First-principles data

an O vacancy near the SiO2/4H-SiC(11-20) interface (layer: amorphous SiO2, distance from interface 2: 4.0 Å, bonded atoms: 2 Si) was studied in r²SCAN (remark: one site in one model; one charge is only metastable; not converged with the cell's size; the same calculation in HSE06 missed its lab check), where its +1/0 trap level above the valence band edge of 4H-SiC equals -0.03 eV.